Compound & Space group & System & Method & Ionization potential [eV] \\
\hline
tetragonal SnHg$_3$S$_4$ & I-42m & (100) facet, 15.0 Å thick & DFT-HSE06 & 5.07 \\
cubic K$_3$ReH$_6$ & Fm-3m & (110) facet, 6.0 Å thick & PBEsol+SOC & 2.11 \\
monoclinic MgBeSe$_2$ & Cm & (010) facet, 3.8 Å thick & HISS & 7.23 \\
scheelite-type lithium scandium tetrafluoride & - & (001) facet, 7.5 Å thick & DFT-r2SCAN & 9.68 \\